Calculated properties

| compound | symmetry | case | functional | remark | result | observed |
|---|---|---|---|---|---|---|
| CePd2Si2 | I4/mmm | biaxial ε_∥ = -1.6%, (001) plane | GGA-PBEsol | - | lattice parameter a 4.066 Å; unit cell dimension c 10.16 Å; ρ_calc 8.088 g/cm^3; mean nearest-neighbor separation 2.536 Å; shortest Si–X distance (X in the first shell) 2.335 Å; longest Si–X distance (X = first-shell neighbor) 2.453 Å | unstrained CePd2Si2 (ThCr2Si2 type, I4/mmm): a = 4.24, c = 9.88 Å |
| KNaTa2O6 | P4/mmm | - | SevenNet-l3i5+D3(BJ) (machine-learned potential) | - | E_f -2.71 eV/atom | - |
| NiIn2TiO6 | P-6m2 | - | DFT-LDA | - | ρ_calc 6.435 g/cm^3; mean nearest-neighbor separation 1.937 Å; lattice parameter a 3.333 Å; unit cell dimension c 11.59 Å; average nearest-neighbor distance at the 5-coordinate Ni site 1.891 Å | - |
| AlNbO2 | R-3m | - | SevenNet-l3i5 (machine-learned potential) | without LO-TO splitting | ω_max(Γ) 796 cm⁻¹ | - |